According to rev-vdW-DF2, Ti(N(CH3)2)3Cp adsorbed on Si-terminated TiSi(210) (axes b < c < a) (remark: this method missed its lab check on binding energies) has a harmonic free energy of adsorption at 10 Pa (200 °C) of 0.35 eV, a harmonic free energy of adsorption at 10 Pa (300 °C) of 0.66 eV and a harmonic free energy of adsorption at 10 Pa (400 °C) of 0.97 eV.
At the r2SCAN+rVV10//rev-vdW-DF2 level, CH3CH2CH3 adsorbed on W(110) (remark: the same calculation in rev-vdW-DF2 missed its lab check on binding energies) shows a harmonic free energy of adsorption at 10 Pa (200 °C) of 0.60 eV, a harmonic free energy of adsorption at 10 Pa (300 °C) of 0.82 eV and a harmonic free energy of adsorption at 10 Pa (400 °C) of 1.04 eV.
At the optB88-vdW//rev-vdW-DF2 level, adsorbed AlI(CH3CH(CH2)CH3)2 on the aluminum-terminated (110) surface of Al3Ti (remark: the same calculation in rev-vdW-DF2 missed its lab check on binding energies; some starts fell apart, so it may be short-lived) shows a harmonic free energy of adsorption at 10 Pa (200 °C) of -0.01 eV, a harmonic free energy of adsorption at 10 Pa (300 °C) of 0.29 eV and a harmonic free energy of adsorption at 10 Pa (400 °C) of 0.59 eV.
According to r2SCAN+rVV10//rev-vdW-DF2, AlH3(N(CH3)3) adsorbed on Ni(111) (remark: the same calculation in rev-vdW-DF2 missed its lab check on binding energies) has a harmonic free energy of adsorption at 10 Pa (200 °C) of -1.97 eV, a harmonic free energy of adsorption at 10 Pa (300 °C) of -1.71 eV and a harmonic free energy of adsorption at 10 Pa (400 °C) of -1.45 eV.